Calculated properties

## Mn_Ru substitution at the CSL Σ7 (321)[-111] symmetric tilt boundary in RuAl (CsCl structure), substituting on the most open Ru site, one solute atom per 1.00 nm²
r2SCAN meta-GGA results
remark: not checked against measurements
segregation energy from a substitutional site in bulk RuAl (negative if bound): 0.15 eV

## Ti-for-Ru substitution at the CSL interface of RuAl(110) and TiN(111) (N-terminated), one solute atom per 1.64 nm², matched at 13:21 surface cells, rotated by 11.3°, TiN strained by 1.7% and -1.2%
RPBE results
remark: not checked against measurements; an idealized interface, with no sites tried inside the TiN
segregation energy from a substitutional site in bulk RuAl (negative if bound) (most stable site): -2.45 eV